DFT results

The reaction [C4H10O3Si]H* + Ru(EtCp)2 → [C4H10O3Si]Ru(EtCp)* + EtCpH (Ru(EtCp)2 = bis(ethylcyclopentadienyl)ruthenium) at a full inhibitor layer of butyltrihydroxysilane (bound by Si(nBu)(OH)3 → SiC4H11O3* + H*; 2.8 per nm²) on methylated amorphous SiO2 as a model for SiOCH, with 2.8 Si–CH3 nm⁻² and 1.4 OH nm⁻² (1.45 nm² supercell) was studied in r2SCAN+rVV10 (remark: one patch of a glass that a learned potential made; the slab may have a lower form), where its Bader net atomic charge of the reacting O at the saddle point equals -1.44 e, its Bader net atomic charge of the reacting H at the saddle point equals 0.43 e, its Bader net atomic charge of the reacting Ru at the saddle point equals 0.81 e and its Bader net atomic charge of the reacting C at the saddle point equals -0.18 e.